Simulation summary

We ran HSE06 hybrid DFT on KAgF5 (C2/m) and found that its theoretical band gap is 0.00 eV.

When a two-dimensional crystal of B2S2O9 (C2) (thickness 1 layer) is calculated with DFT-LDA, the theoretical band gap is 7.84 eV.